cubic Ag6Cu6S12Sb4Se (#217) was studied in r²SCAN, where its ⟨q_Bader⟩(Ag) equals 0.36 e, its ⟨q_Bader⟩(Cu) equals 0.60 e, its ⟨q_Bader⟩(Sb) equals 1.11 e, its ⟨q_Bader⟩(Se) equals -0.65 e and its ⟨q_Bader⟩(S) equals -0.79 e.